Co3 Cu2 O5 (space group #7); r2SCAN+U; twist rate of the spin spiral 447 ° per nm; spin-spiral turn angle between the closest neighbors that turn, measured from collinear alignment 58 degrees
GdAsO3 (space group P63/mmc); r2SCAN meta-GGA (remark: with a gain too small to trust); twist rate of the spin spiral 651 ° per nm; modulation period of the spiral spin structure 6 Å; spin-spiral turn angle between the closest neighbors that turn, measured from collinear alignment 60 degrees